Simulation summary

- calcium arsenide (Ca₂As) [I4/mmm]: HSE calculated least direct gap 0.47 eV